Calculated properties

gaseous Sn(C2H5)2(CH3)2
functional: ωB97X-D3(BJ)
dipole moment: 0.01 D

gaseous Ga2(C7H16NO)2(tBu)4 (C7H16NO has SMILES CC(C)(C)NCCC[O-]), corresponding to the crystal of space group C2/c with a primitive cell of 4 formula units, using an ordered model of the disorder
functional: rev-vdW-DF2
dipole moment: 0.64 D
mean Ga-O bond length: 1.996 Å
mean Ga-C bond length: 2.032 Å

gaseous Ce2(OtBu)8, from the crystal with space group P21/c, 2 formula units per primitive cell
functional: rev-vdW-DF2
dipole moment: 0.25 D
lowest harmonic wavenumber: 14 cm-1
mean Ce-O bond length: 2.221 Å
mean bridged Ce-Ce distance: 3.832 Å